Calculated properties

Calculations on Ir3Ti5 (space group P63/mcm) with r²SCAN yield a cohesive energy with spin-orbit coupling of 6.07 eV/atom.